Q: What does r2SCAN with HSE06 band edges give for O on As's site in Na3As (P63/mmc)?
A: The donor level (+/0) above Ev is 0.73 eV and the donor level (+/0) below Ec is 0.01 eV.

Task: estimate the r2SCAN result for BaCrS2 (P4/nmm).
Answer: total magnetic moment per atom 0.00 μB/atom

Q: What does r2SCAN give for the (001) surface of TiGa2 (I41/amd) (ending in Ga over Ti)?
A: The mean in-plane tensile surface stress is 2.6 N/m.

Task: estimate the r2SCAN with HSE06 band edges result for an Al-on-S antisite (Al(S)) in CaAl4S7 (Pmn21) (Wyckoff site 4b, x = 0.24, y = 0.82, z = 0.35) (remark: further charges may be stable).
Answer: number of singly occupied orbitals in the +3 charge state 0.00, number of singly occupied orbitals in the +1 charge state 0.00, number of singly occupied orbitals in the -1 charge state 0.00, number of singly occupied orbitals in the -2 charge state 1 and number of singly occupied orbitals in the -3 charge state 0.00